Calculated properties

Crystal, Space group, Case, Theory, Remark, Result
TlBiTeSe, C2/m, -, AM05, -, electron effective mass m* 0.10 mₑ
zinc silicon nitride, P-6m2, -, DFT-PBE, -, lowest zone-center optical phonon frequency (negative if imaginary) -479.1 cm⁻¹
ordered Hf₀.₂₅Zr₀.₂₅Ti₀.₅O₂, C222, "+1.6% strain along [001], no Poisson relaxation", DFT-PBEsol, -, "strain energy E_s 2.516 meV atom⁻¹; uniaxial stress (+ tensile, − compressive) 4.382 GPa"
Cd2SeTe, P-4m2, -2.4% biaxial strain in the (001) plane, bond-order (force field), without LO-TO splitting, highest phonon wavenumber at q = 0 (without LO–TO splitting) 224 cm⁻¹
A15 Nb₃Os, Pm-3n, -1% axial strain in the [001] direction, DFT-PBE, -, "average DOS within approximately ±0.2 eV of the Fermi level 0.670 states/eV per atom; strain energy E_s 2.201 meV atom⁻¹; uniaxial stress (+ tensile, − compressive) -3.763 GPa"
AlTaO4, Cmc21, -, PW91, -, calculated band gap 3.42 eV
MoSSe, -, two-dimensional (2D) nanosheet, GLLB-SC, -, calculated band gap 2.33 eV
TaVO₅, Cm, with the lattice vectors of TaNbO₅, GW (G0W0 from PBE), -, "calculated direct gap E_g,dir 3.421 eV"
Na₂Li₂V₅O₁₂, P-3, -, PBE+U, -, magnetic moment 0.24 μB per atom
Ga₂AlN₂As, P3m1, -, MACE-MPA-0 (machine-learned potential), -, VRH shear modulus G 43.64 GPa; Hill-averaged Young's modulus 113.7 GPa; elastic constant C11 149.3 GPa; elastic constant C12 62.76 GPa; elastic constant C13 65.47 GPa; elastic constant C33 183.6 GPa
CdMn₃Te₄, P-3m1, at p = 1.5 GPa, MACE-MPA-0 (machine-learned potential), -, volume 24.9 A^3/atom
ordered In₀.₇₅Ga₀.₂₅Te, I422, +3% equibiaxial strain in (110), DFT-PBEsol, -, volume 30.7 A^3/atom